DFT-LDA predicts that Mg-doped wurtzite ZnS with Mg on 4.17% of cation sites (relaxed lattice parameters and positions (zero stress), one Zn46Mg2S48 SQS, no configurational averaging) (remark: not checked against measurements) has a unit-cell edge length a of 3.748 angstrom and a unit-cell edge c of 6.156 angstrom.